Computed values

Crystal & Case & Functional & Remark & ¹¹⁵In quadrupolar coupling constant C_Q [MHz] & EFG asymmetry parameter η \\
\hline
non-crystalline InGaZnO$_4$ formed by cooling at 270 kelvin per picosecond & In atom (bonded to 5 O; to 6 O without the defect; 2.50 Å from the defect) at an O vacancy (charge +2; the missing O was bonded to 3 In; nearest metals In at 2.3 Å, In at 2.5 Å, In at 2.7 Å, In at 3.2 Å and Ga at 3.5 Å) & DFT (r2SCAN) & such values missed their lab check, which had only other elements; a learned potential made the glass & -253 & 0.32 \\